Simulation summary

[transition-state theory on rev-vdW-DF2//r2SCAN+rVV10] amorphous SiO2 film surface with an areal OH density of 4.1/nm², reaction O-H* + Ru(EtCp)2 → O-Ru(EtCp)* + EtCpH (Ru(EtCp)2 = bis(ethylcyclopentadienyl)ruthenium) at a full inhibitor layer of dichlorodimethylsilane (bound by SiMe2Cl2 + H* → SiC2H6Cl* + HCl; 2.8 per nm²), less one molecule per cell,, 10 Pa gas pressure, 1.45 nm² cell (remark: not checked against measurements; one patch of a glass that a learned potential made; the slab has a lower form; with estimated vibrations): log10 of the site-normalized net reaction rate in s⁻¹ at 150 °C, with competing channels neglected = -24.6, log10 of the site-normalized net reaction rate in s⁻¹ at 250 °C, with competing channels neglected = -20.6, log10 of the site-normalized net reaction rate in s⁻¹ at 350 °C, with competing channels neglected = -17.8